According to r2SCAN meta-GGA, gadolinium cobalt boride (GdCo$_4$B$_4$) [No. 137] has a magnetization M of 1.07 μ_B/atom.
At the r2SCAN+U level, PbMnO3 [Pm-3m] shows an absorptive part of the interband relative permittivity at 0.5 eV of 20, an absorptive part of the interband relative permittivity at 0.75 eV of 9.9, an absorptive part of the interband relative permittivity at 1 eV of 6.6, an absorptive part of the interband relative permittivity at 1.25 eV of 9.8, an absorptive part of the interband relative permittivity at 1.5 eV of 3.7 and an absorptive part of the interband relative permittivity at 2 eV of 2.6.